formula & method & remark & log₁₀ of the forward rate constant k$_f$ (s⁻¹) at 200 °C & log₁₀ of the forward rate constant k$_f$ (s⁻¹) at 300 °C & log₁₀ of the forward rate constant k$_f$ (s⁻¹) at 400 °C & log10 of the reverse reaction rate per site in s⁻¹ at unit coverages and 300 °C \\
\hline
Ru(CH₃C(CH₂)CH₃)F₄(ad) → RuF₄(ad) + CH₃C(CH₂)CH₃(ad) on RuAl(100) (Al-terminated) & harmonic transition-state theory on optB88-vdW//rev-vdW-DF2 & the same calculation in rev-vdW-DF2 missed its lab check on barriers; only an estimate, as no saddle converged & 5.1 & 6.7 & 7.8 & 9.3 \\